With r²SCAN, we obtain for Sc6MgZr3 in P21/m a mean Bader basin volume V_Bader of Sc of 17.5 Å^3, a mean Bader basin volume V_Bader of Mg of 25.4 Å^3 and a mean Bader basin volume V_Bader of Zr of 36.8 Å^3.
With r²SCAN, we obtain for GdAl3C3 in P63/mmc a mean Bader basin volume V_Bader of Gd of 14.9 Å^3, a mean Bader basin volume V_Bader of Al of 4.5 Å^3 and a mean Bader basin volume V_Bader of C of 20.1 Å^3.
With r²SCAN, we obtain for Ti2Te in C2/m, monoclinic a mean Bader basin volume V_Bader of Ti of 15.0 Å^3 and a mean Bader basin volume V_Bader of Te of 32.0 Å^3.
Calculations on Zn2AgSrGe in Imm2, orthorhombic with r²SCAN yield a mean Bader basin volume V_Bader of Sr of 19.2 Å^3, a mean Bader basin volume V_Bader of Ag of 22.5 Å^3, a mean Bader basin volume V_Bader of Zn of 18.7 Å^3 and a mean Bader basin volume V_Bader of Ge of 24.3 Å^3.
Calculations on K5OCl in C2/c with r2SCAN+rVV10 yield a mean Bader basin volume V_Bader of K of 33.6 Å^3, a mean Bader basin volume V_Bader of O of 23.8 Å^3 and a mean Bader basin volume V_Bader of Cl of 44.5 Å^3.
With r²SCAN, we obtain for GaPd3Sr2Si4 in P-4m2, tetragonal a mean Bader basin volume V_Bader of Sr of 17.3 Å^3, a mean Bader basin volume V_Bader of Pd of 21.6 Å^3, a mean Bader basin volume V_Bader of Ga of 16.9 Å^3 and a mean Bader basin volume V_Bader of Si of 17.5 Å^3.
With r²SCAN, we obtain for Cu4Te3S in Pmn21 a mean Bader basin volume V_Bader of Cu of 15.3 Å^3, a mean Bader basin volume V_Bader of Te of 32.4 Å^3 and a mean Bader basin volume V_Bader of S of 23.0 Å^3.
Calculations on NaLi2Fe(CO3)(PO4) in P21 with r2SCAN+U yield a mean Bader basin volume V_Bader of Na of 8.2 Å^3, a mean Bader basin volume V_Bader of Li of 3.4 Å^3, a mean Bader basin volume V_Bader of Fe of 10.1 Å^3, a mean Bader basin volume V_Bader of C of 3.4 Å^3, a mean Bader basin volume V_Bader of P of 2.8 Å^3 and a mean Bader basin volume V_Bader of O of 15.4 Å^3.
With r²SCAN, we obtain for Ni2Eu in Fd-3m, cubic a mean Bader basin volume V_Bader of Eu of 17.1 Å^3 and a mean Bader basin volume V_Bader of Ni of 14.9 Å^3.
Calculations on HgIn4P4S in R3m with r2SCAN+rVV10 yield a mean Bader basin volume V_Bader of Hg of 26.0 Å^3, a mean Bader basin volume V_Bader of In of 21.2 Å^3, a mean Bader basin volume V_Bader of P of 29.1 Å^3 and a mean Bader basin volume V_Bader of S of 27.7 Å^3.
With r²SCAN, we obtain for AlPd6Ba2P in R-3m, rhombohedral a mean Bader basin volume V_Bader of Ba of 26.1 Å^3, a mean Bader basin volume V_Bader of Pd of 22.5 Å^3, a mean Bader basin volume V_Bader of Al of 8.1 Å^3 and a mean Bader basin volume V_Bader of P of 16.1 Å^3.
Calculations on MoTiC2 in R-3m, rhombohedral with r²SCAN yield a mean Bader basin volume V_Bader of Ti of 7.7 Å^3, a mean Bader basin volume V_Bader of Mo of 11.0 Å^3 and a mean Bader basin volume V_Bader of C of 11.0 Å^3.